1. V_O–2H complex near the a-HfO2/a-SiO2 interface in model 2, 0.3 Å into the amorphous HfO2 from interface 1: HSE06 (remark: one site in one model; this method missed its lab check) isotropic HFCC (177Hf) of the atom with the largest spin population, charge state +1 288.2 MHz